First-principles data

Calculations on MgCd2O3 [P-3m1] (+1.5% biaxial strain in the (0001) plane, other dimensions held) with N12 yield a computed smallest direct gap of 0.786 eV.

Calculations on Zn2LaS3 [P-3m1] with r2SCAN meta-GGA yield a density of states within about 0.2 eV of the Fermi level of 0.325 states/eV per atom.

Calculations on orthorhombic InGaS<sub>2</sub>Se [No. 36] (-0.75% uniaxial strain along [010]) with HSE06+D3(BJ) yield a lowest optical phonon at the zone centre (negative if imaginary) of 42.47 cm⁻¹.

Calculations on trigonal AlSnTe<sub>3</sub> [No. 162] with HSE06 hybrid DFT yield a computed band gap of 0.95 eV.